DFT results

* Co4 P2 Rh1 Sr1 (Immm, No. 71): PET-OMat-S (machine-learned potential) polycrystalline shear wave velocity 3.085 km/s, elastic Debye temperature θD 423.6 K
* Nb2Co7 (C2/m): DFT-PBEsol min. optical phonon freq. at Γ (imag. as negative) 89.27 1/cm